[HSE06] CsInI3 (space group R-3), +1.5% biaxial strain in the (0001) plane: calculated band gap = 0.00 eV
[HSE06] SnGe4Si7 (space group No. 156), +3% biaxial strain in the (0001) plane, other dimensions held: calculated band gap = 0.44 eV
[r²SCAN0] Sr6As3P (space group Cm): calculated band gap = 1.92 eV
[AM05] dimanganese boride (space group No. 70), +1.2% shear strain between [001] and [100]: calculated band gap = 0.00 eV [experimental value: unstrained Mn2B (phase not stated): band gap = 0 eV (a metal, no gap)]